DFT results

hexagonal Mg2TaAlB8 (P6/mmm), neutral Al vacancy (V_{Al}), 48-atom host supercell by v2-sregTM -> density of states within about 0.4 eV of the Fermi energy 0.199 states/eV per atom